* SnCdPb2Te4 (R-3m): SevenNet-l3i5 (machine-learned potential) isotropic shear modulus μ (Hill approximation) 16.25 GPa, VRH Young's modulus 42.98 GPa, C11 60.44 GPa, C12 30.08 GPa, C13 31.02 GPa, C33 57.43 GPa
* TiMnFe2Ir2Al2 (I-4): PET-OMat-S (machine-learned potential) isotropic shear modulus μ (Hill approximation) 99.12 GPa, VRH Young's modulus 250.9 GPa, highest zone-center phonon frequency of the computed cell 374.8 cm⁻¹, relative energy taking the P-4m2 atomic ordering with 100% unlike-species pairs as zero 47.86 meV/atom, Poisson's ratio from the Hill-averaged bulk and shear moduli 0.266, polycrystalline longitudinal sound velocity 5.466 km s⁻¹
* PbSrBa (P4/nmm): PBEsol isotropic shear modulus μ (Hill approximation) 12.31 GPa, VRH Young's modulus 31.22 GPa, C11 39.51 GPa, C12 7.37 GPa, C13 16.77 GPa, C33 44.00 GPa
* Sn4Au2Cu (C2/m): MACE-MPA-0 (machine-learned potential) isotropic shear modulus μ (Hill approximation) 13.28 GPa, VRH Young's modulus 37.03 GPa, Poisson's ratio from the Hill-averaged bulk and shear moduli 0.394, polycrystalline longitudinal sound velocity 2.832 km s⁻¹, transverse wave speed cT in a polycrystalline solid 1.185 km s⁻¹, θD from elastic constants 139.6 K
* VCr2CdO6 (R3): SevenNet-0 (machine-learned potential) isotropic shear modulus μ (Hill approximation) 50.80 GPa, VRH Young's modulus 138.6 GPa, C11 253.3 GPa, C12 163.5 GPa, C13 124.6 GPa, C33 217.6 GPa
* AlGa2N3 (C222): PBEsol isotropic shear modulus μ (Hill approximation) 110.2 GPa, VRH Young's modulus 277.7 GPa, Poisson's ratio from the Hill-averaged bulk and shear moduli 0.260, HV (empirical estimate) 16.64 GPa, polycrystalline longitudinal sound velocity 8.072 km s⁻¹
* CuBi3SiSe7 (P63): PET-MAD-S 1.6+D3(BJ) (machine-learned potential) isotropic shear modulus μ (Hill approximation) 18.15 GPa, VRH Young's modulus 44.99 GPa, C11 52.71 GPa, C12 20.82 GPa, C13 14.91 GPa, C33 52.45 GPa
* AlAs (Pa-3): r²SCAN isotropic shear modulus μ (Hill approximation) 50.49 GPa, VRH Young's modulus 123.3 GPa, C11 138.4 GPa, C12 41.33 GPa, C44 51.84 GPa [observed: AlAs (F-43m): shear modulus 44 GPa, Young's modulus 116 GPa]
* Ni3Pd5Fe2 (C2/m): MACE-MPA-0 (machine-learned potential) isotropic shear modulus μ (Hill approximation) 66.37 GPa, VRH Young's modulus 176.3 GPa, Poisson's ratio from the Hill-averaged bulk and shear moduli 0.328, polycrystalline longitudinal sound velocity 5.088 km s⁻¹, transverse wave speed cT in a polycrystalline solid 2.572 km s⁻¹, θD from elastic constants 359.9 K
* Cd4SSe2Te (P-4m2): PET-OMAD-S+D3(BJ) (machine-learned potential) isotropic shear modulus μ (Hill approximation) 14.09 GPa, VRH Young's modulus 38.95 GPa, C11 80.06 GPa, C12 37.11 GPa, C13 49.33 GPa, C33 63.44 GPa
* Ni12Ti2Si7 (P-3): MACE-MPA-0 (machine-learned potential) isotropic shear modulus μ (Hill approximation) 58.36 GPa, VRH Young's modulus 155.8 GPa, C11 247.3 GPa, C12 115.5 GPa, C13 138.8 GPa, C33 161.7 GPa
* RuPdCaGe2 (I-4m2): MACE-MPA-0 (machine-learned potential) isotropic shear modulus μ (Hill approximation) 37.64 GPa, VRH Young's modulus 99.43 GPa, C11 138.5 GPa, C12 58.86 GPa, C13 76.90 GPa, C33 130.8 GPa